First-principles data

We ran r2SCAN on substitutional Ag on the Mo site at the (112)[1-10] symmetric tilt grain boundary of C11b MoSi₂ (1.22 solute atoms per nm²) and found that its shortest silver-silicon distance is 2.60 Å, its Ag solute Bader net charge is -0.10 e and its solute-induced expansion normal to the boundary (relative to the clean boundary) is 0.07 Å.